Ga1 Na1 O4 Pb2 (#121) by DFT (LDA) → theoretical E_gap 0.68 eV
N3 Ti1 V1 Zr1 (#156), -1.5% biaxial strain in the (11-20) plane by DFT-r2SCAN → average volume per atom 9.9 Å³ per atom
Cd2 K2 Pb1 Te4 (#12), -2% uniaxial strain along [100] by DFT-PBEsol → uniaxial stress σ (positive in tension) -0.826 GPa
Lu2Fe17 (R-3m) by DFT-HSE06 → theoretical E_gap 0.00 eV